Simulation summary

compound  space group  case  method  remark  formation energy E_f [eV]
NiFeB2  P21/m  neutral vacancy on the B sublattice (site 2 of 2), 32-atom cell, from the pure elements  DFT (PBE)  doubtful: it includes the strain energy of another functional's geometry  1.08